Simulation summary

We ran WC on a neutral Zn monovacancy (VZn) (4-fold site) in Ni3Zn2O8 (space group No. 186) (26-atom cell) and found that its total spin magnetic moment of the cell is 2 Bohr magnetons and its maximum spin magnetic moment on a single atom is 0.325 Bohr magnetons.
We ran PBEsol on a neutral Hf vacancy (site 1 of 2) in BaSr2Hf3O9 (space group P4/mmm) (30-atom cell) and found that its average outward displacement of the defect's nearest neighbors is 0.058 Å and its greatest distance moved by any host atom is 0.228 Å.